rev-vdW-DF2 gives Ru(C2H5)Cp(CO)2 adsorbed on Ru(0001) precovered with 7.5 CO per nm² (1.59 nm² cell) an adsorbate net charge from Bader charge analysis of -0.45 e, a change in work function due to adsorption of -0.89 eV and a highest harmonic vibrational frequency of the adsorbate of 3184 cm⁻¹.
rev-vdW-DF2 predicts that MoCp2Cl2 adsorbed on Mo(110) precovered with 24.0 B per nm² (1.75 nm² cell) (remark: the search may have missed a lower arrangement of the layer) has an adsorbate net charge from Bader charge analysis of 0.11 e, a change in work function due to adsorption of -0.97 eV and a highest harmonic vibrational frequency of the adsorbate of 3175 cm⁻¹.
r²SCAN+rVV10 gives H2 adsorbed on bare hexagonal La2O3(0001) (coverage 0.83 per nm², intact) a Q_Bader(adsorbate), net of 0.00 e and an adsorbate-induced shift of the vacuum level of -0.04 eV.
r²SCAN+rVV10 predicts that SiH3(NMe2) adsorbed on bare tetragonal SrTiO3(001), SrO-ended (coverage 0.83 per nm², intact) (remark: the real surface's reconstruction is left out) has a Q_Bader(adsorbate), net of -0.02 e and an adsorbate-induced shift of the vacuum level of 0.91 eV.